Computed values

1. W2MoN3 (R32, rhombohedral), R32 atomic arrangement with 58% mixed pairs: PBEsol ΔH_f -0.38 eV/atom
2. PtCu2Al (P2/m, monoclinic): PBE ΔH_f -0.41 eV/atom
3. 2H-WTe2 (P63/mmc): MACE-MPA-0 (machine-learned potential) (remark: doubtful: it includes the strain energy of another functional's geometry) ΔH_f -0.10 eV/atom; vs measured: WTe2 (Pmn21): formation enthalpy -38 kJ/mol, or -0.131 eV/atom (single crystal, 298.15 K, fluorine combustion calorimetry)
4. CoCuSbAs (P3m1, trigonal): PBEsol mean atomic volume 16.0 Å³/atom